[PBEsol] LaPd2Ga2 (space group P4/nmm), (100) surface, 6.6 Å film: surface energy = 1.22 J/m2
[r2SCAN+rVV10] PbMn2Br6 (space group C2/m), sheet, 1 layer (remark: doubtful): hole mass (harmonic mean over directions) = 0.878 m_e
[r2SCAN] Rb4KH5 (space group R-3m), (11-20) surface, 8.3 Å film: calculated band gap = 2.92 eV
[HSE06] CoNiGe4 (space group Fmmm): density of states within about 0.4 eV of the Fermi level = 0.266 states/eV per atom